DFT results

compound; method; remark; shortest bond from adsorbate Si to surface Cu [Å]; longest C-C bond length within the adsorbate [Å]; longest C-O bond length within the adsorbate [Å]; O-Si bond length within the adsorbate [Å]
adsorbed SiOC(CH₃)(CHC(CH₃)(O)) on Cu(111); rev-vdW-DF2; some starts fell apart, so it may be short-lived; 2.23; 1.50; 1.35; 1.68